Simulation summary

At the BEEF-vdW level, the Mg-Y-Cu-Ga compound MgYCuGa (space group F-43m, No. 216) (remark: without LO-TO splitting) shows a highest Γ-point phonon frequency of 217 cm⁻¹.
According to HSE06, Nb2TiSiC4 (space group P3m1) (remark: without LO-TO splitting) has a highest Γ-point phonon frequency of 751 cm⁻¹.
According to PET-MAD-S 1.6+D3(BJ) (machine-learned potential), CdZn3Hg2S5Se (space group Cm, No. 8) (+3.6% biaxial strain in the (001) plane, other dimensions held) has a lowest zone-center optical phonon frequency (negative if imaginary) of 16.82 cm⁻¹.
According to r2SCAN, Ca2Mg2AgAu3Zn2 (space group C2, No. 5) has an average distance between Au and its 5 nearest neighbours of 2.696 Å and an average distance between Ag and its 5 nearest neighbours of 2.711 Å.